compound	system	functional	result
[Ru(NH2OH)(OH)(H2O)4]2+ (solvent: water)	octahedral, doublet, ligand bound by 1 amine N, protonated at O on N; ligand, in any protonation state: hydroxylamine	B3LYP-D4/C-PCM with no outer waters	ruthenium–amine nitrogen bond length 2.061 Å; Ru–O(hydroxide) bond distance 1.918 Å; shortest Ru–O(aqua) bond length 2.066 Å; max. ruthenium–water bond length r(Ru–O_w) 2.142 Å
[Ru(NH2OH)(H2O)5]3+ (solvent: water)	octahedral, doublet, ligand bound by 1 amine N, protonated at O on N; ligand, in any protonation state: hydroxylamine	B3LYP-D4/C-PCM with no outer waters	ruthenium–amine nitrogen bond length 2.067 Å; shortest Ru–O(aqua) bond length 2.028 Å; max. ruthenium–water bond length r(Ru–O_w) 2.126 Å